Simulation summary

Formula; Space group; System; Functional; Remark; Result
trimolybdenum silicide; Pm-3n; Cr3Si-type structure, in tension along [110], other stresses relaxed; DFT-r2SCAN; -; "lowest phonon frequency at 12.5% tensile strain (small-supercell wavevectors, translational modes excluded, negative if imaginary) 2.80 THz; lowest phonon frequency at 17.5% tensile strain (small-supercell wavevectors, translational modes excluded, negative if imaginary) 1.85 THz"
cobalt metal; Fm-3m; in shear on (111) along [-1-12], other stresses relaxed; DFT-PBEsol; past the first instability in PBEsol; "minimum phonon frequency over q-points commensurate with a small supercell at a shear strain of 17.5% (excluding acoustic modes at Γ, imaginary given as negative) -1.80 THz; minimum phonon frequency over q-points commensurate with a small supercell at a shear strain of 21% (excluding acoustic modes at Γ, imaginary given as negative) -2.92 THz"
hafnium disulphide; P-3m1; 1T polytype, in tension along [0001], other stresses relaxed; r2SCAN+rVV10; -; lowest phonon frequency at 8.8% tensile strain (small-supercell wavevectors, translational modes excluded, negative if imaginary) 0.35 THz
cobalt monoaluminide; Pm-3m; in compression along [111], other stresses relaxed; DFT-r2SCAN; -; lowest phonon frequency at 12% compressive strain (small-supercell wavevectors, translational modes excluded, negative if imaginary) 4.99 THz
iron monoaluminide; Pm-3m; in tension along [100], other stresses relaxed; DFT-r2SCAN; "a lower, probably false magnetic state was set aside; run without spin, though a magnetic state lies lower at the highest stress"; lowest phonon frequency at 5% tensile strain (small-supercell wavevectors, translational modes excluded, negative if imaginary) 0.89 THz
ruthenium monosilicide; Pm-3m; in biaxial tension in (111), equal strains in the plane, free along its normal; DFT-r2SCAN; past the first instability in r2SCAN; "lowest normal-mode frequency of a small supercell at biaxial strain ε = 6% (centre-of-mass translations omitted, negative for an unstable mode) -1.24 THz; lowest normal-mode frequency of a small supercell at biaxial strain ε = 10% (centre-of-mass translations omitted, negative for an unstable mode) -4.91 THz; lowest normal-mode frequency of a small supercell at biaxial strain ε = 16% (centre-of-mass translations omitted, negative for an unstable mode) -6.56 THz"
carborundum; F-43m; in biaxial tension in (111), equal strains in the plane, free along its normal; DFT-r2SCAN; -; lowest normal-mode frequency of a small supercell at biaxial strain ε = 16% (centre-of-mass translations omitted, negative for an unstable mode) 6.78 THz
zinc(II) selenide; F-43m; in shear on (111) along [11-2], other stresses relaxed; DFT-r2SCAN; -; minimum phonon frequency over q-points commensurate with a small supercell at a shear strain of 49% (excluding acoustic modes at Γ, imaginary given as negative) 1.23 THz
Ni3Al; Pm-3m; L12 structure, in tension along [110], other stresses relaxed; DFT-PBEsol; -; lowest phonon frequency at 6.2% tensile strain (small-supercell wavevectors, translational modes excluded, negative if imaginary) 1.45 THz
TiAl; P4/mmm; L10 structure, in compression along [001], other stresses relaxed; DFT-r2SCAN; past the first instability in r2SCAN; lowest phonon frequency at 12% compressive strain (small-supercell wavevectors, translational modes excluded, negative if imaginary) -2.01 THz
zinc telluride; F-43m; in shear on (111) along [1-10], other stresses relaxed; DFT-r2SCAN; -; minimum phonon frequency over q-points commensurate with a small supercell at a shear strain of 35% (excluding acoustic modes at Γ, imaginary given as negative) 1.12 THz
tungsten monocarbide; P-6m2; WC-type structure, under a constant hydrostatic tension of 2 GPa, in tension along [0001], other stresses relaxed, stress and strain counted from the hydrostatic state; DFT-r2SCAN; past the first instability in r2SCAN; "lowest phonon frequency at 12.5% tensile strain (small-supercell wavevectors, translational modes excluded, negative if imaginary) -1.87 THz; lowest phonon frequency at 15% tensile strain (small-supercell wavevectors, translational modes excluded, negative if imaginary) -8.57 THz; lowest phonon frequency at 22.5% tensile strain (small-supercell wavevectors, translational modes excluded, negative if imaginary) -12.17 THz"
beryllium selenide; F-43m; in tension along [111], other stresses relaxed; DFT-r2SCAN; -; lowest phonon frequency at 12.5% tensile strain (small-supercell wavevectors, translational modes excluded, negative if imaginary) 3.09 THz
gallium(III) antimonide; F-43m; in shear on (110) along [001], other stresses relaxed; DFT-r2SCAN; -; minimum phonon frequency over q-points commensurate with a small supercell at a shear strain of 28% (excluding acoustic modes at Γ, imaginary given as negative) 1.00 THz
tantalum monocarbide; Fm-3m; in shear on (111) along [11-2], other stresses relaxed; DFT-r2SCAN; past the first instability in r2SCAN; "minimum phonon frequency over q-points commensurate with a small supercell at a shear strain of 14% (excluding acoustic modes at Γ, imaginary given as negative) -1.34 THz; minimum phonon frequency over q-points commensurate with a small supercell at a shear strain of 17.5% (excluding acoustic modes at Γ, imaginary given as negative) -2.21 THz; minimum phonon frequency over q-points commensurate with a small supercell at a shear strain of 28% (excluding acoustic modes at Γ, imaginary given as negative) -5.68 THz; minimum phonon frequency over q-points commensurate with a small supercell at a shear strain of 42% (excluding acoustic modes at Γ, imaginary given as negative) -13.97 THz"
germanium monotelluride; R3m; polar rhombohedral structure, in biaxial tension in (0001), equal strains in the plane, free along its normal; DFT-r2SCAN; past the first instability in r2SCAN; "lowest normal-mode frequency of a small supercell at biaxial strain ε = 4% (centre-of-mass translations omitted, negative for an unstable mode) 1.42 THz; lowest normal-mode frequency of a small supercell at biaxial strain ε = 8% (centre-of-mass translations omitted, negative for an unstable mode) -1.97 THz; lowest normal-mode frequency of a small supercell at biaxial strain ε = 14% (centre-of-mass translations omitted, negative for an unstable mode) -3.81 THz"
scandium mononitride; Fm-3m; in shear on (111) along [11-2], other stresses relaxed; DFT-r2SCAN; -; minimum phonon frequency over q-points commensurate with a small supercell at a shear strain of 7% (excluding acoustic modes at Γ, imaginary given as negative) 2.89 THz
molybdenum monophosphide; P-6m2; WC-type structure, in shear on (0001) along [2-1-10], other stresses relaxed; DFT-r2SCAN; past the first instability in r2SCAN; minimum phonon frequency over q-points commensurate with a small supercell at a shear strain of 24.5% (excluding acoustic modes at Γ, imaginary given as negative) -2.11 THz